| Formula | Symmetry | Case | Method | Result |
|---|---|---|---|---|
| 3R-copper(I) aluminate | - | iridium incorporated on the aluminum sublattice (Ir_Al), on 1 of 7 sublattice sites | DFT (r2SCAN) | energy of substitution 7.00 eV |
| SrRu₂O₆ | P3̄1m | (112̄0) surface plane, d_slab = 10.5 Å | DFT-PBEsol | surface energy 0.84 J/m^2 |
| CaZr₄Zn₅ | P4/mmm | (101) surface plane, d_slab = 9.9 Å | AM05 | density of states N(E) averaged over approximately E_F ± 0.2 eV 0.944 states/eV per atom |
| Ti₃TaC₃ | Cmcm | - | DFT (r2SCAN) | ΔE_f -0.90 eV per atom |
| Ba₄Sr₄Ca₅ | I4/m | (101) surface plane, d_slab = 11.0 Å | DFT-PBEsol | density of states N(E) averaged over approximately E_F ± 0.2 eV 1.545 states/eV per atom |
| In₆GaPAs₆ | Imm2 | neutral gallium-on-arsenic antisite (Ga_As) (site 4 of 6), 28-atom supercell, elemental reference states | DFT (r2SCAN) | defect formation energy 2.06 eV |
| TiGa₂ | - | (001)-cut slab, ca. 12 Å thick, outermost gallium exchanged for indium | SG4 | density of states N(E) averaged over approximately E_F ± 0.2 eV 0.465 states/eV per atom |
| La2Pt3NiGa4 | P-4m2 | neutral Ni-on-Pt antisite (4-fold site), 30-atom cell | DFT (r2SCAN) | density of states N(E) averaged over approximately E_F ± 0.4 eV 0.663 states/eV per atom |